Calculated properties

We ran r²SCAN+rVV10 on the reaction Sc-O + H2O → Sc-OH + H-O of one molecule with one Sc-O bond in vitreous Sc2O3 (at one 2.31 Å bond picked as typical, with the attacked Sc bonded to 7 O, and the leaving O to 4 Sc at angles of 90°, 100° and 132° to the bond, at the transition state) (remark: a learned potential made the glass; other bonds change too; a higher saddle may lie on the way) and found that its Bader effective charge of the Sc being attacked is 2.08 e, its q_Bader(leaving O) is -1.41 e, its partial charge (Bader) on the molecule's O is -1.33 e and its Bader charge on the transferred H atom is 0.60 e.